Simulation summary

Rb₂ThSnS₄ in P2/m
functional: r2SCAN
ΔHf: -1.58 eV per atom